DFT results

- orthorhombic Y$_{6}$Rh$_{5}$Ga in Immm, (001) surface, 14.5 Å thick: r²SCAN+rVV10 work function 3.47 eV
- tetragonal VHfTaC$_{3}$ in I4mm, (100) surface, 4.7 Å thick: r²SCAN+rVV10 work function 4.04 eV
- CoPtCuAl5 in P4mm, (110) surface, 4.0 Å film: HSE12s (remark: doubtful) work function 4.44 eV
- cubic BaCd in Pm$\bar{3}$m, (110) surface, 11.7 Å thick: r²SCAN work function 2.52 eV
- PuRu in Pm-3m, (110) surface, 7.0 Å film: GGA-PBEsol (remark: doubtful) work function 3.22 eV
- tetragonal Zr$_{4}$CuAs in P4/mcc, (101) surface, 4.1 Å thick: r²SCAN work function 3.59 eV
- tetragonal MgTaRh$_{2}$ in I4/mmm, (100) surface, 8.4 Å thick: rev-vdW-DF2 work function 4.67 eV
- V2CSn MAX phase in P63/mmc, (11-20) surface, 6.2 Å film: HISS work function 4.07 eV
- orthorhombic Pd$_{3}$CuZn in Cmcm, (110) surface, 7.9 Å thick: r²SCAN+SOC work function 4.65 eV
- monoclinic La$_{3}$Ni$_{7}$Cu$_{2}$ in C2/m, (100) surface, 8.2 Å thick: LDA work function 3.63 eV
- tetragonal Ag$_{4}$Al$_{5}$ in I4/mmm, (100) surface, 8.6 Å thick: r²SCAN work function 4.25 eV
- IrNiCuAl, (110) film, about 8 Å thick, with Co for the outermost Al: GGA-PBEsol work function 5.10 eV
- D019 Ti$_{3}$In in P6$_{3}$/mmc, (10$\bar{1}$0) surface, 15.2 Å thick: v2-sregTM work function 4.25 eV
- rhombohedral Mg$_{3}$Ga in R$\bar{3}$m, (10$\bar{1}$1) surface, 10.4 Å thick: GGA-PBEsol (remark: doubtful: the cells may differ in a second way, such as a distortion that only some of them made, so their differences needn't come from the stated change) work function 3.73 eV
- orthorhombic Pd$_{5}$NiGeSi$_{2}$ in Amm2, (010) surface, 11.3 Å thick: r²SCAN+rVV10 work function 4.78 eV
- BaPt2As2 in I4/mmm, (100) surface, 8.9 Å film: HSE (remark: doubtful) work function 3.96 eV